| compound | case | method | remark | adsorption energy for molecular (undissociated) adsorption, negative if favorable [eV] |
|---|---|---|---|---|
| a-SiO$_{2}$ (4.1 OH/nm²) | TiBr4 adsorbed, cell footprint 1.45 nm² | HSE06-D3(BJ)//r2SCAN+rVV10 | not checked against measurements; one patch of a glass that a learned potential made; the reference surface relaxed to a lower form; the slab has a lower form | -0.87 |
| bare Ru(0001) surface | tetrakis(dimethylamido)hafnium adsorbed on a full inhibitor layer of ethanethiol (bound by EtSH → C2H5S* + ½ H2; 6.3 per nm²), cell footprint 1.57 nm² | rev-vdW-DF2//r2SCAN+rVV10 | not checked against measurements | -0.49 |
| bare Cu(111) | (2,4-dimethylpentadienyl)(ethylcyclopentadienyl)ruthenium adsorbed, 0.88 nm² cell | optB88-vdW//r2SCAN+rVV10 | not checked against measurements; crowded by its periodic images | -1.16 |
| bare Mo(110) surface | butyl(dimethylamino)dimethylsilane adsorbed, cell footprint 1.12 nm² | optB88-vdW//r2SCAN+rVV10 | not checked against measurements; crowded by its periodic images | -1.51 |
| a-Al$_{2}$O$_{3}$ (7.2 OH/nm²) | bis(tert-butylimido)bis(dimethylamido)molybdenum adsorbed on a full inhibitor layer of (dimethylamino)trimethylsilane (bound by SiMe3(NMe2) + H* → SiC3H9* + C2H7N; 2.7 per nm²), less one molecule per cell,, cell footprint 1.11 nm² | rev-vdW-DF2//r2SCAN+rVV10 | not checked against measurements; crowded by its periodic images; one patch of a glass that a learned potential made; the slab has a lower form | -0.99 |
| amorphous HfO2 with 6.7 OH per nm² | 1-hexene adsorbed, 1.19 nm² cell | ωB97M-V//r2SCAN+rVV10 | not checked against measurements; one patch of a glass that a learned potential made | -0.94 |
| non-crystalline Si$_{3}$N$_{4}$ with 4.3 surface NH$_{2}$ and 4.3 surface NH per square nanometer | tetrakis(dimethylamido)hafnium adsorbed on a full inhibitor layer of butanoic acid (bound by nPrCOOH + NH2* → C4H7O2* + NH3; 4.3 per nm²), cell footprint 1.16 nm² | HSE06-D3(BJ)//r2SCAN+rVV10 | not checked against measurements; one patch of a glass that a learned potential made; the slab has a lower form | -0.78 |
| hydroxylated m-ZrO$_{2}$(-111) surface (4.5 bridging OH/nm²) | MoO2Cl2 adsorbed on a full inhibitor layer of acetylacetone (enol) (bound by Hacac + OH* → C5H7O2* + H2O; 3.0 per nm²), cell footprint 1.33 nm² | optB88-vdW//r2SCAN+rVV10 | not checked against measurements | -0.72 |
| clean TiN(100) | tricarbonyl(trimethylenemethane)ruthenium adsorbed on a full inhibitor layer of N,N-dimethylaniline (bound by PhNMe2 → C8H10N* + ½ H2; 2.2 per nm²), less one molecule per cell,, cell footprint 1.78 nm² | optB88-vdW//r2SCAN+rVV10 | not checked against measurements; its electronic state is in doubt | -1.13 |
| a-TiO$_{2}$ (4.1 OH/nm²) | H2O adsorbed on a full inhibitor layer of acetylacetone (enol) (bound by Hacac + OH* → C5H7O2* + H2O; 2.0 per nm²), cell footprint 1.46 nm² | optB88-vdW//r2SCAN+rVV10 | r2SCAN+rVV10 missed its lab check on layers' densities and losses; one patch of a glass that a learned potential made | -0.71 |
| bare W(110) surface | tris(dimethylamino)(methyl)silane adsorbed, cell footprint 1.13 nm² | RPBE//r2SCAN+rVV10 | not checked against measurements | 1.14 |
| a-InGaZnO$_{4}$ (6.9 OH/nm²) | MoO2Cl2 adsorbed on a full inhibitor layer of (dimethylamino)trimethylsilane (bound by SiMe3(NMe2) + H* → SiC3H9* + C2H7N; 3.4 per nm²), cell footprint 1.16 nm² | r2SCAN+rVV10 | not checked against measurements; one patch of a glass that a learned potential made; the slab has a lower form | -0.32 |